Calculated properties

Calculations on Rh4IrPtCu6 [Cm] with DFT (r2SCAN) yield a ΔH_f of 0.1 eV atom⁻¹.
Calculations on monoclinic yttrium scandium aluminum nitride (YScAlN₃) [C2/m, #12] with DFT (LDA) (remark: doubtful: it includes the strain energy of another functional's geometry) yield a ΔH_f of -2.1 eV atom⁻¹.
Calculations on TaW3Rh2 [Cmmm] with hybrid DFT (HSE06) (remark: doubtful: it includes the strain energy of another functional's geometry) yield a ΔH_f of -0.2 eV atom⁻¹.
With r2SCAN+rVV10+SOC, we obtain for monoclinic potassium thallium sulfide (KTlS) [P2₁/m, #11] a ΔH_f of -0.9 eV atom⁻¹.
Calculations on monoclinic ordered Ba₂PCl₀.₅Br₀.₅ [P2/m, #10] with PET-OMat-S (machine-learned potential) yield a ΔH_f of -1.7 eV atom⁻¹.
With SevenNet-0+D3(BJ) (machine-learned potential), we obtain for Al2Sn3SiO11 [P1] a ΔH_f of -2.1 eV atom⁻¹.
Calculations on cubic indium germanide (InGe) [Fd3̄m, #227] with TPSS yield a ΔH_f of 0.2 eV atom⁻¹.
With hybrid DFT (HSE06), we obtain for tetragonal Pd₂CuIn intermetallic [P4/mmm, #123] (remark: doubtful: it includes the strain energy of another functional's geometry) a ΔH_f of -0.6 eV atom⁻¹.